Within r2SCAN+rVV10 on rescaled r2SCAN geometries, P bound to the Al vacancy in PtAl2 (space group #225) (remark: not checked against measurements; the lowest interstitial has a host atom off its site, which may take a high barrier to reach; in the undisturbed crystal it would dissolve less, bind to vacancies much more strongly and perhaps move faster) is found to have a log10 of the vacancy-to-host-atom ratio at which half of the phosphorus is trapped at 100 °C of -21.3, a log10 of the vacancy-to-host-atom ratio at which half of the phosphorus is trapped at 400 °C of -11.6 and a log10 of the vacancy-to-host-atom ratio at which half of the phosphorus is trapped at 800 °C of -7.1.